Simulation summary

monoclinic SbGa₃Se₄TeS [Cm] by optB86b-vdW (remark: doubtful: it includes the strain energy of another functional's geometry) -> energy of mixing from SbGa3Se4Te2 and SbGa3Se4S2 in the Cm structure 19.46 meV/atom